Simulation summary

r²SCAN predicts that an O atom (bonded to 3 In; 3.58 Å from the defect) at interstitial H (charge -1; as H on metal; nearest metals Zn at 1.7 Å, In at 2.1 Å, Zn at 2.9 Å, In at 2.9 Å and Ga at 3.3 Å) in InGaZnO4 (amorphous, low density, 4.75 g/cm³) (remark: not checked against measurements; a learned potential made the glass; usually not the lowest form at this charge; without the cell's charged background, about 0.2 eV higher per unit of positive charge; with the core hole its sign may differ) has an initial-state oxygen 1s core-electron binding energy minus its mean value in the film without defects of -0.31 eV and an initial-state O 1s core-level shift (CLS) from the same atom's binding energy in the pristine structure of -0.01 eV.